Simulation summary

r²SCAN+rVV10 gives Cs3PdAu2Br9 in No. 164 an interband contribution to ε_2 at 0.5 eV of 24, an interband contribution to ε_2 at 0.75 eV of 11, an interband contribution to ε_2 at 1 eV of 8.5, an interband contribution to ε_2 at 1.25 eV of 4.4, an interband contribution to ε_2 at 1.5 eV of 2.8 and an interband contribution to ε_2 at 2 eV of 1.6.

r²SCAN shifted to the HSE06 gap with spin–orbit coupling predicts that Rb2PbP2O7 in C2/c has a static refractive index n(0) of 1.70, an ion-clamped dielectric constant of 2.90, a refractive index at 589 nm of 1.73, a long-wavelength birefringence of 0.021, a Δn(589 nm) of 0.021 and a ν_d of 41.

r²SCAN with spin–orbit coupling predicts that C4H2O3 in No. 19 has a spin splitting ΔE_VB of 0.00 meV and a spin-orbit-induced spin splitting in the conduction band of 0.00 meV.

r²SCAN shifted to the HSE06 gap predicts that Rb2(PF6)F2 in No. 12 has a static refractive index n(0) of 1.37, an ion-clamped dielectric constant of 1.88, a refractive index at 589 nm of 1.38, a long-wavelength birefringence of 0.131, a Δn(589 nm) of 0.154 and a ν_d of 43.

r2SCAN predicts that Y2PdGe3 in No. 25 has a number of electrons in occupied 4d states per Y atom of 2.0, an yttrium 4d band centre (filled states only, Fermi level at zero) of -2.65 eV, a number of electrons in occupied 4d states per Pd atom of 9.3, a palladium 4d band centre (filled states only, Fermi level at zero) of -3.73 eV, a number of electrons in occupied 4s states per Ge atom of 1.3 and a germanium 4s band centre (filled states only, Fermi level at zero) of -9.20 eV.

r²SCAN with spin–orbit coupling predicts that BaPb2Br6 in P-31m has a band gap E_g including spin-orbit coupling (r2SCAN) of 2.94 eV.

r2SCAN gives Ba2YGaO5 in No. 14 a hole effective mass along the b axis of 4.7 m₀, a hole eff. mass (2° from c) of 5.0 m₀ and a m* of holes at 2° from the normal to (100) of 31 m₀.

r²SCAN+rVV10 gives Ta3WSe2S6 in No. 44 a tantalum 5d density of states at the Fermi energy per eV per tantalum atom of 0.51, a tungsten 5d density of states at the Fermi energy per eV per tungsten atom of 0.59, a selenium 4p density of states at the Fermi energy per eV per selenium atom of 0.089 and a sulfur 3p density of states at the Fermi energy per eV per sulfur atom of 0.087.

r2SCAN predicts that NiIr3 in No. 139 has a ratio of absorption cross-section to particle volume for a small sphere suspended in water at wavelengths of 400 to 700 nm of 7.9 μm²/μm³ and a ratio of absorption cross-section to particle volume for a small sphere suspended in water at wavelengths of 700 to 1350 nm of 1.9 μm²/μm³.

r2SCAN gives Hf2TaInC2 in P63/mmc a number of electrons in occupied 5d states per Hf atom of 3.0, a hafnium 5d band centre (filled states only, Fermi level at zero) of -3.39 eV, a number of electrons in occupied 5d states per Ta atom of 3.7, a number of electrons in occupied 5s states per In atom of 1.1, an indium 5s band centre (filled states only, Fermi level at zero) of -5.69 eV and a number of electrons in occupied 5p states per In atom of 2.2.

r²SCAN+rVV10 predicts that LiYbBi in P63mc has a bismuth 6p band centre (filled states only, Fermi level at zero) of -2.94 eV.

r2SCAN predicts that KPt(PO4)2 in No. 147 has an average Bader volume of K of 21.4 Å3, an average Bader volume of Pt of 11.4 Å3, an average Bader volume of P of 2.9 Å3 and an average Bader volume of O of 15.2 Å3.

r²SCAN with spin–orbit coupling gives LiTaO3 in Pnma a spin splitting ΔE_VB of 0.00 meV, a coefficient α of the SOC-induced valence-band spin splitting of 0.00 eV Å, a spin-orbit-induced spin splitting in the conduction band of 0.00 meV and a spin-splitting parameter α of the conduction band of 0.00 eV Å.

r²SCAN+U+rVV10 shifted to the HSE06 gap gives CsYMnBr6 in No. 149 a direct-transition absorption onset at α = 1 × 10⁴ cm⁻¹ of 4.95 eV, a calculated blueshift of the absorption onset from the bandgap of 0.14 eV, a direct-transition absorption onset at α = 10 × 10⁴ cm⁻¹ of 5.65 eV, an α_direct at λ = 589 nm of 0.00 per μm and a theoretical maximum power conversion efficiency of a 0.5 μm thick solar cell from direct absorption of 0.0 %.

GW (G0W0 from r²SCAN) predicts that PtSnS4 in No. 10 has a calculated electronic band gap of 1.89 eV.

r²SCAN+U predicts that KCuCrF6 in Pnma has an unsigned quadrupole coupling constant (QCC) of Cu of 138 MHz, a highest NQR transition frequency for Cu of 70.2 MHz, a Cr-site V_zz of 3.61 ×10²¹ V/m², a η of the EFG at Cr of 0.17, an unsigned quadrupole coupling constant (QCC) of Cr of 13.1 MHz and a highest NQR transition frequency for Cr of 6.57 MHz.